At the r2SCAN, from the Fermi surface level, FeCoSi in P$\bar{3}$m1 shows a mean free-carrier plasma frequency ω$_{pl}$ of 4.72 eV.